Calculations on near-interfacial O_i defect in an a-HfO2/a-InGaZn4O7 stack (layer: amorphous HfO2, distance from interface 1: 1.9 Å, bonded atoms: 2 Hf + 1 O (charge +2), 4 Hf (charge -2)) with hybrid DFT (HSE06) (remark: one site in one model; the glass itself may hold the carrier; not converged with the cell's size; this method missed its lab check) yield a thermodynamic transition level ε(+2/+1) relative to the valence band maximum of amorphous InGaZn4O7 of 0.85 eV, a thermodynamic transition level (+2/+1), energy below the conduction band minimum of amorphous InGaZn4O7 of 1.63 eV, a thermodynamic transition level ε(+2/+1) relative to the valence band maximum of amorphous HfO2 of 0.61 eV and a thermodynamic transition level (+2/+1), energy below the conduction band minimum of amorphous HfO2 of 4.95 eV.

Calculations on O-vacancy defect near the interface of an amorphous Al2O3 film on amorphous InGaZn4O7 (6.4 Å into the a-InGaZn4O7 from interface 1) with HISS (remark: one site in one model; the glass itself may hold the carrier; a lower structure may be missing; the same calculation in HSE06 missed its lab check) yield a thermodynamic transition level ε(+2/0) relative to the valence band maximum of amorphous InGaZn4O7 of 2.61 eV.